With r2SCAN, we obtain for monoclinic CdNpVO$_{6}$ (space group C2/c) an absolute local spin moment on Np including SOC of 1.45 μB.

With r2SCAN, we obtain for Mn2Pd5Sn (space group Pbam) an absolute local spin moment on Mn including SOC of 4.24 μB.